Computed values

When a lithium antisite on the magnesium site in orthorhombic Li<sub>2</sub>Mg<sub>2</sub>S<sub>3</sub>O<sub>12</sub> (Pbcn) is calculated with r²SCAN with HSE06 band edges (remark: further charges may be stable), the emission linewidth at 300 K for electron capture by the 0 charge state is 0.95 eV.
We ran HSE06 on chlorine at the oxygen position in orthorhombic ZrO<sub>2</sub> (zirconium oxide) (Pca2<sub>1</sub>) (4a site at (0.13, 0.43, 0.36)) (remark: further charges may be stable) and found that its emission FWHM at 300 K for hole capture in charge state 0 is 0.58 eV.